Computed values

Within non-SCC DFTB (tight binding), SiC (silicon carbide) [P63/mmc] is found to have an energy difference ΔE with respect to the R3m phase of 1118 meV atom⁻¹.
Within GFN1-xTB (tight binding), SiSn [F-43m] is found to have an energy difference ΔE with respect to the R3m phase of 103.3 meV atom⁻¹.
Within r²SCAN, NaCl-type indium monoselenide (remark: doubtful: it includes the strain energy of another functional's geometry) is found to have an energy difference ΔE with respect to the R3m phase of 126.7 meV atom⁻¹.
Within LAK, ZnMg3O4 [Pm-3m] (remark: doubtful: it includes the strain energy of another functional's geometry) is found to have an energy difference ΔE with respect to the R3m phase of -70.71 meV atom⁻¹.
Within LDA, cubic BaTiO3 [Pm-3m] is found to have an energy difference ΔE with respect to the R3m phase of 2.05 meV atom⁻¹.
zinc blende ZnS [F-43m] was studied in GGA-PBEsol, where its energy difference ΔE with respect to the R3m phase equals -1.35 meV atom⁻¹.
Within r²SCAN, cubic SrTiO3 [Pm-3m] (remark: doubtful: it includes the strain energy of another functional's geometry) is found to have an energy difference ΔE with respect to the R3m phase of 0.37 meV atom⁻¹.